RbLiTa$_2$O$_6$ (P4/mmm) | SevenNet-l3i5 (machine-learned potential) | formation energy: -2.56 eV per atom
LaTiAl$_2$O$_6$ (R32), at the lattice parameters of LaYAl$_2$O$_6$ | PBE | mean distance to the nearest neighbour: 1.993 Å | mean distance from the Ti site to its 3 nearest neighbours: 2.068 Å